compound & symmetry & case & functional & remark & result \\
\hline
amorphous indium-gallium oxide (1:1 In:Ga) & - & Ga atom (bonded to 4 O at 1.85 to 1.90 Å), non-defective cell, melt-quench realization 6 & LAK on r²SCAN geometries & such values missed their lab check; a learned potential made the glass & C_Q(⁷¹Ga) -14.7 MHz \\
alpha-aluminum oxide & - & tin replacing aluminum, overall spin moment 1 μB when the defect charge is 0, 0 μB when it is -1 & HISS & one charge is never the lowest (negative U); such values missed their lab check & vertical luminescence energy for conduction-band electron capture, initial defect charge 0 1.26 eV; vertical optical transition energy for electron ionization at q = -1 4.62 eV; vertical emission energy for recombination of a valence band hole with the defect in charge state -1 4.82 eV; vertical excitation energy from the VBM to the defect level, initial charge state 0 8.19 eV \\
surface reaction of adsorbed Si$_2$H$_6$ with adsorbed Cl, giving adsorbed SiH$_3$SiH$_2$ and HCl, on the mixed Ni/Si-terminated (010) face of NiSi with axes ordered b < a < c & - & - & harmonic transition-state theory on RPBE//rev-vdW-DF2 & an adsorbate has partly split; the barrier may be far too high, as the path may not begin at the reactant's lowest pose & log10 of the forward rate constant in site⁻¹ s⁻¹ at 200 °C and unit coverages 0.6; log10 of the forward rate constant in site⁻¹ s⁻¹ at 300 °C and unit coverages 2.8; log10 of the forward rate constant in site⁻¹ s⁻¹ at 400 °C and unit coverages 4.4 \\
wurtzite ZnO & P63mc & Tc on Zn's site, net spin 3 μB at charge +2 and 4 μB at charge +1, in a metastable form at charge +2 & HISS & such values missed their lab check & vertical optical transition energy for electron ionization at q = +1 2.61 eV; vertical emission energy for recombination of a valence band hole with the defect in charge state +1 0.85 eV \\
t-Hf$_{0.5}$Zr$_{0.5}$O$_2$:Ba (P42/nmc) with 3.12% Ba on the cation sublattice and 1.56% charge-compensating V_O on the O sublattice & - & epitaxial constraint: polar phase (001), biaxial strain 0%, orientation of lowest energy for this phase, 1 SQS, Zr$_{16}$Hf$_{15}$BaO$_{63}$ & LDA & the same calculation in r2SCAN+rVV10 missed its lab check; the tetragonal cell is distorted, and is tetragonal only on average & relative energy (polar Pca2_1 film = 0) 48.2 meV per formula unit \\
GaAs (gallium(III) arsenide) & No. 216 & P_Ga at the Ga core of the 90° Shockley partial dislocation, Burgers vector 1/6⟨112⟩, line along ⟨110⟩, glide plane (111), core structure: glide set, with the double-period reconstruction, one defect per 16.0 Å of line & HSE06 on r²SCAN geometries & not checked against measurements & thermodynamically stable defect charge state at the core, midgap Fermi level 2 e; equilibrium charge state q in the bulk for E$_F$ = E$_{VBM}$ + E$_g$/2 2 e; +2/+1 charge-state transition energy in the bulk crystal, away from the dislocation, referenced to the bulk valence band edge 0.74 eV; +1/0 charge-state transition energy in the bulk crystal, away from the dislocation, referenced to the bulk valence band edge 0.89 eV \\
m-ZrO$_2$ ($\bar{1}$11) slab in vacuum (P21/c, 6 cation layers) & - & Zr-site Ba doping at mid-thickness, 1 Ba and 1 vacant O site per 44 Å² of film, uncapped & r²SCAN+rVV10 & not checked against measurements & mean effective coordination number (ECoN) of Ba 6.8; average Ba bond length 2.595 Å; average net Bader charge per Ba atom 1.55 e; shortest Ba–vacancy distance d(Ba–V_O) 1.41 Å; average change in the vectors between bonded atoms far from any dopant 0.03 Å \\
clean (111) surface of iridium & - & surface Ir atom (bonded to 9 Ir, and to Cl of the adsorbate; 0.1 Å above the adsorbate-free surface's top heavy atom) beside intact adsorbed SiMe2Cl2, 0.98 nm⁻² coverage & PBEsol ΔSCF on r²SCAN+rVV10 geometries & its lab check passed, but had no case like this; at best metastable, as a reacted form is lower & Ir 4f7/2 BE (vs. E$_F$, one-point calibration to experiment) 60.50 eV; ΔE$_B$(Ir 4f7/2) relative to the substrate line -0.30 eV \\